{"formula": "Mg3AgGa2 intermetallic", "sg": "#123", "xc": "DFT (r2SCAN)", "density of states at the Fermi level [per eV per atom]": 0.29}
{"formula": "thallium titanium oxide (Tl2TiO3)", "sg": "#62", "xc": "hybrid DFT (HSE06)", "calculated lowest direct bandgap [eV]": 2.86, "calculated E_gap with SO coupling [eV]": 2.72, "calculated minimum vertical band gap in the presence of SOC [eV]": 2.76}
{"formula": "Nb4GeC2P", "sg": "P-6m2", "xc": "DFT (r2SCAN)", "phosphorus electric field gradient (Vzz) [×10²¹ V/m²]": -1.37, "P-site field-gradient asymmetry parameter": 0.00}
{"formula": "Pb5Bi17O23(PO4)5", "sg": "Cm", "xc": "DFT (r2SCAN)", "electron m* at 13° relative to the c axis [m0]": 0.41, "electron m* (∥ b) [m0]": 0.55, "conduction-band effective mass 13° off the bc-plane normal [m0]": 0.76}
{"formula": "C5H18B9N", "sg": "#2", "xc": "hybrid DFT (HSE06)", "calculated band gap Eg [eV]": 3.7}
{"formula": "Ca2YPtO6", "sg": "P21/c", "xc": "DFT (r2SCAN)", "total magnetic moment per atom [μB/atom]": 0.1}
{"formula": "SrCrSn(PO4)3", "sg": "R-3", "xc": "hybrid DFT (HSE06)", "calculated band gap Eg [eV]": 5.4}
{"formula": "TaNi6Cu intermetallic", "sg": "#187", "xc": "DFT (r2SCAN)", "Fermi-level density of states g(EF) in the presence of SOC [per eV per atom]": 0.67, "cohesive energy per atom with spin-orbit coupling (SOC) [eV atom⁻¹]": 4.95}
{"formula": "lanthanum ruthenium iridium silicide (LaRuIrSi2)", "sg": "#119", "xc": "DFT (r2SCAN)", "interband ε2 averaged over 800–2500 nm": 18}
{"formula": "C12H13NO3RuSi", "sg": "P-1", "xc": "r2SCAN+rVV10 shifted to the HSE06 gap", "energy at which direct absorption first reaches 1 per micrometre [eV]": 3.65, "calculated absorption threshold measured from the band-gap energy [eV]": 0.13, "energy at which direct absorption first reaches 10 per micrometre [eV]": 4.55, "linear absorption coefficient (direct transitions, 589 nm) [per μm]": 0.00, "ideal solar cell efficiency η (thickness L = 0.5 μm, direct absorption) [%]": 0.7}
{"formula": "C12H16Cl2CuN4O4", "sg": "#14", "xc": "r2SCAN+rVV10", "occupation n_2p per N atom": 3.8, "centre of gravity of the occupied N 2p states with respect to the top of the valence band [eV]": -5.79, "occupation n_1s per H atom": 0.5, "centre of gravity of the occupied H 1s states with respect to the top of the valence band [eV]": -6.87, "occupation n_3d per Cu atom": 9.2, "centre of gravity of the occupied Cu 3d states with respect to the top of the valence band [eV]": -2.07}
{"formula": "Cs5Pt2At", "sg": "I4/mcm", "xc": "DFT (r2SCAN)", "formation enthalpy [eV atom⁻¹]": -0.5}
{"formula": "W4MoO12", "sg": "P1", "xc": "r2SCAN+U", "density-of-states mass of conduction electrons [m0]": 1.1, "Nc at room temperature [cm^-3]": 3e+19, "separation between the lowest conduction band and the next one of the same spin [eV]": 0.22, "hole effective mass mp* [m0]": 2.8, "density of states effective mass of holes [m0]": 5.5, "NV (300 K) [cm^-3]": 3.2e+20}
{"formula": "Cr4OF11", "sg": "P2", "xc": "r2SCAN+U", "saturation magnetization [T]": 0.70}
{"formula": "Hf4Nb2Sn3C3", "sg": "C2/c", "xc": "DFT (r2SCAN)", "occupied Sn 5p band center relative to the Fermi level [eV]": -3.63, "occupation n_2p per C atom": 3.3, "occupied C 2p band center relative to the Fermi level [eV]": -4.23}
{"formula": "lanthanum titanium niobium oxide (LaTiNbO6)", "sg": "#5", "xc": "DFT (r2SCAN)", "E_hull [meV/atom]": 14, "crystal binding energy relative to isolated atoms [eV atom⁻¹]": 6.95, "ρ_calc [g/cm³]": 5.27}